Compound; Space group; Theory; Remark; E_f [eV per atom]
CdBeZn2S4 (cadmium beryllium zinc sulfide); R3m, rhombohedral; LDA; -; -0.86
ordered ZnS0.5Se0.25Te0.25; P4mm, tetragonal; PBEsol; -; -0.40
Ag2ScGaSe4 (silver scandium gallium selenide); I-4, tetragonal; HSE06; -; -0.87
NiZnAl; P42/mmc; SCAN; -; -0.39
CaHAs; Pnma, orthorhombic; LDA; -; -0.79
K2AcLaSe4 (potassium actinium lanthanum selenide); P2/m, monoclinic; SevenNet-l3i5 (machine-learned potential); -; -1.83
LiInS2 (lithium indium sulfide); Pmn21, orthorhombic; r2SCAN; -; -1.07
ordered SnPbS0.5SeTe0.5; Pmm2, orthorhombic; MS-B86bl; doubtful: it includes the strain energy of another functional's geometry; -0.34
MgH4O2BrCl; Cm, monoclinic; HSE06; -; -1.37
Sn3Ti2S7Se3; P3m1, trigonal; LDA; doubtful: it includes the strain energy of another functional's geometry; -0.75
Sc2ZnGeO6; R-3; PBEsol; -; -2.54
Sc-W-Al compound ScW2Al4; I4/mmm, tetragonal; MS2; -; -0.25
ordered InAs0.8Sb0.2; R3m, rhombohedral; LDA; doubtful: it includes the strain energy of another functional's geometry; -0.15
LiCa2AgI6 (lithium calcium silver iodide); R3, rhombohedral; PBEsol; -; -1.41
ordered YIn1.5Ga1.5N4; P3m1, trigonal; BLYP; doubtful: it includes the strain energy of another functional's geometry; -0.37
Sn13C (tin carbide); I-4m2, tetragonal; PET-OMat-S (machine-learned potential); -; 0.25
Y2CoNiIn4; Amm2; optB88-vdW; doubtful: it includes the strain energy of another functional's geometry; -0.39
ordered SnS0.5Se0.5; I41/amd, tetragonal; BEEF-vdW; -; -0.46
ordered In0.2Al0.8P0.2As0.8; Cm, monoclinic; r2SCAN; -; -0.59
FeCaSrBaSe6; F-43m, cubic; r2SCAN+rVV10; doubtful: it includes the strain energy of another functional's geometry; -1.20
Ni8N; Fm-3m; MACE-MPA-0 (machine-learned potential); -; 0.04
Rb2PoCl6; I4/m, tetragonal; SG4; -; -1.32
CdGaAlSTeSe2; P1; r2SCAN; -; -0.80
Ti-Pt-Cu compound Ti4Pt3Cu; Pmmm, orthorhombic; r2SCAN; -; -0.75